zincite (ZnO), C_O center, charge -1, spin 1/2, about C1 symmetry, nucleus: Zn with 1 C at 1.96 Å and 3 O at 1.98 to 2.03 Å, 1.96 Å from the atom with the most spin | DD-PBE0 on HSE06 geometries (remark: the isotropic part lacks core polarization) | a_iso(⁶⁷Zn): 72.7 MHz | b(⁶⁷Zn) (hyperfine convention A∥ = a + 2b): 7.59 MHz